## LiPd$_{5}$PtCd (#123)
PET-OMat-S (machine-learned potential) results
mixing energy relative to LiPt$_{6}$Cd and LiPd$_{6}$Cd in the P4/mmm structure: -16.73 meV per atom